Task: estimate the r²SCAN + Boltzmann transport with a constant mean free path result for ScPtGe in Pnma (r2SCAN structure, axes b < a < c) (remark: this method missed its lab check; so anisotropic that a polycrystal's value can lie far from the mean).
Answer: ordinary R_H at 295 K (H ∥ a, low-field limit, negative if electron-like) 3.35 ×10⁻¹⁰ m³/C, ordinary Hall coefficient for B ∥ b and ω_cτ ≪ 1 at 295 K (R_H < 0 for electrons) 2.22 ×10⁻¹⁰ m³/C, normal Hall coefficient at 295 K in a weak magnetic field parallel to c (negative for n-type conduction) 2.00 ×10⁻¹⁰ m³/C and orientationally averaged weak-field ordinary Hall coefficient at 295 K 2.52 ×10⁻¹⁰ m³/C

Task: estimate the r²SCAN + Boltzmann transport with a constant relaxation time result for Pd3B in Pnma (r2SCAN structure, axes c < a < b) (remark: this method missed its lab check on Hall coefficients for a constant mean free path).
Answer: ordinary R_H at 295 K (H ∥ a, low-field limit, negative if electron-like) 0.642 ×10⁻¹⁰ m³/C, ordinary Hall coefficient for B ∥ b and ω_cτ ≪ 1 at 295 K (R_H < 0 for electrons) 0.542 ×10⁻¹⁰ m³/C, normal Hall coefficient at 295 K in a weak magnetic field parallel to c (negative for n-type conduction) -4.62 ×10⁻¹⁰ m³/C and orientationally averaged weak-field ordinary Hall coefficient at 295 K -1.15 ×10⁻¹⁰ m³/C